Computed values

Q: What does BEEF-vdW on rev-vdW-DF2 geometries give for an ordered monolayer of the silanetriol C11H24O3Si (O-H* + R-Si(OH)3 → O-Si(OH)2R* + H2O, R = undec-10-enyl) on hydroxylated α-Al₂O₃(0001) surface with 15.3 bridging OH groups per nm² (packing density 3.41 molecules/nm², 2 per supercell) (remark: this kind of calculation missed its lab check; such changes were mostly too negative; the silanes aren't cross-linked)?
A: The WF shift vs. uncoated substrate (flat-band vacuum-level step) is 1.86 eV.